Computed values

With r²SCAN, we obtain for SrGaSbO (space group P6_3mc) a volume per atom of 23.7 A^3/atom.